DFT results

Compound, Space group, System, Theory, Calculated band gap [eV], lab value
MoAlGe, No. 153, same cell size and shape as MoSiGe, DFT-HSE06, 0.00, -
Ti2MoAlN2, No. 44, -, DFT-HSE06, 0.00, -
Si, Ia-3, +1.5% biaxial strain in the (110) plane, LAK, 0.00, "unstrained Si (BC8, Ia-3): band gap 0.03 eV (direct)"
La2NiZnC, No. 123, -, DFT (LDA), 0.00, -
Sc2HfCu2, No. 164, same cell size and shape as Sc2HfIr2, SCAN, 0.00, -
ZrRuRhGa, F-43m, -, HSEsol, 0.00, -
Cs2KI3, No. 164, -, GW (G₀W₀@HSE06), 6.34, -
CuAgB2S2Se2, No. 5, biaxially strained by -1.6% in the (010) plane, DFT-HSE06, 2.67, -
Mg2PbZnSe4, No. 121, -, DFT-r2SCAN, 1.71, -
K2YO6Cl, Fm-3m, -, DFT-HSE06, 2.56, -
Sc2ZnGeN4, I-4, -, HISS, 4.55, -
TaW2MoP4, No. 187, -, DFT-HSE06, 0.00, -